Calculated properties

According to r²SCAN, potassium metastannate (Pnma) has an electron density-of-states effective mass of 0.45 m₀, a density of states effective mass of holes mdh of 7.50 m₀, a minimum energy separation to the next conduction band for states near the CBM of 1.00 eV, an electron effective mass in the lightest direction of 0.36 m₀, an electron effective mass in the heaviest direction of 0.51 m₀ and a splitting between the spin-up and spin-down conduction band minima of 0.00 eV.
According to a calculation of effective masses (r²SCAN on HSE06's structure, without spin-orbit coupling), Nb2Mg4O9 (P-3c1) has an electron density-of-states effective mass of 1.59 m₀, a density of states effective mass of holes mdh of 7.19 m₀, an average hole effective mass of 3.36 m₀, a minimum energy separation to the next conduction band for states near the CBM of 0.17 eV, an electron effective mass in the lightest direction of 1.34 m₀ and an electron effective mass in the heaviest direction of 1.94 m₀.
According to r²SCAN+rVV10, alpha-zirconium(IV) molybdate has an electron density-of-states effective mass of 2.03 m₀, a density of states effective mass of holes mdh of 12.13 m₀, a minimum energy separation to the next conduction band for states near the CBM of 0.00 eV, an electron effective mass in the lightest direction of 0.72 m₀, an electron effective mass in the heaviest direction of 5.87 m₀ and a splitting between the spin-up and spin-down conduction band minima of 0.00 eV.
At the r²SCAN+rVV10 level, Ca3AlSb3 (Pnma) shows an electron density-of-states effective mass of 0.52 m₀, a density of states effective mass of holes mdh of 0.69 m₀, a minimum energy separation to the next conduction band for states near the CBM of 0.08 eV, an electron effective mass in the lightest direction of 0.14 m₀, an electron effective mass in the heaviest direction of 1.50 m₀ and a splitting between the spin-up and spin-down conduction band minima of 0.00 eV.
According to a calculation of effective masses (r²SCAN on HSE06's structure, without spin-orbit coupling), CdHg2MgTe4 (I-42m) has an electron density-of-states effective mass of 0.07 m₀, a density of states effective mass of holes mdh of 1.40 m₀, an average hole effective mass of 0.61 m₀, a minimum energy separation to the next conduction band for states near the CBM of 2.02 eV, an electron effective mass in the lightest direction of 0.08 m₀ and an electron effective mass in the heaviest direction of 0.09 m₀.
At the r²SCAN level, SrSi2O5 (Cmce) shows an electron density-of-states effective mass of 0.45 m₀, a density of states effective mass of holes mdh of 3.99 m₀, a minimum energy separation to the next conduction band for states near the CBM of 0.55 eV, an electron effective mass in the lightest direction of 0.39 m₀, an electron effective mass in the heaviest direction of 0.58 m₀ and a splitting between the spin-up and spin-down conduction band minima of 0.00 eV.
According to r²SCAN+rVV10, wurtz-stannite CdLi2GeO4 has an electron density-of-states effective mass of 0.36 m₀, a density of states effective mass of holes mdh of 6.38 m₀, a minimum energy separation to the next conduction band for states near the CBM of 2.71 eV, an electron effective mass in the lightest direction of 0.33 m₀, an electron effective mass in the heaviest direction of 0.40 m₀ and a splitting between the spin-up and spin-down conduction band minima of 0.00 eV.
At the a calculation of effective masses (r²SCAN on HSE06's structure, without spin-orbit coupling) level, rutile-type zirconium oxide (P42/mnm) shows an electron density-of-states effective mass of 3.46 m₀, a density of states effective mass of holes mdh of 1.95 m₀, an average hole effective mass of 1.94 m₀, a minimum energy separation to the next conduction band for states near the CBM of 0.00 eV, an electron effective mass in the lightest direction of 0.98 m₀ and an electron effective mass in the heaviest direction of 1.00 m₀.
According to r²SCAN, BeB2C2 (Pmmn) has an electron density-of-states effective mass of 0.37 m₀, a density of states effective mass of holes mdh of 3.37 m₀, a minimum energy separation to the next conduction band for states near the CBM of 1.89 eV, an electron effective mass in the lightest direction of 0.15 m₀, an electron effective mass in the heaviest direction of 0.56 m₀ and a splitting between the spin-up and spin-down conduction band minima of 0.00 eV.
According to r²SCAN, scandium digermanate (Fd-3m) has an electron density-of-states effective mass of 7.07 m₀, a density of states effective mass of holes mdh of 10.67 m₀, a minimum energy separation to the next conduction band for states near the CBM of 0.00 eV, an electron effective mass in the lightest direction of 2.39 m₀, an electron effective mass in the heaviest direction of 2.39 m₀ and a splitting between the spin-up and spin-down conduction band minima of 0.00 eV.
According to a calculation of effective masses (r²SCAN on HSE06's structure, without spin-orbit coupling), K2Nb3Cl9 (C2/m) has an electron density-of-states effective mass of 21.27 m₀, a density of states effective mass of holes mdh of 8.61 m₀, an average hole effective mass of 13.53 m₀, a minimum energy separation to the next conduction band for states near the CBM of 0.00 eV, an electron effective mass in the lightest direction of 25.71 m₀ and an electron effective mass in the heaviest direction of 40.14 m₀.
At the r²SCAN level, beta-Ga2O3 (C2/m) shows an electron density-of-states effective mass of 0.26 m₀, a density of states effective mass of holes mdh of 7.57 m₀, a minimum energy separation to the next conduction band for states near the CBM of 3.26 eV, an electron effective mass in the lightest direction of 0.26 m₀, an electron effective mass in the heaviest direction of 0.27 m₀ and a splitting between the spin-up and spin-down conduction band minima of 0.00 eV. When Ga2O3 (C2/m) is measured, the electron mass is 0.28 m_e (β, isotropic average, n-type, optical Hall effect).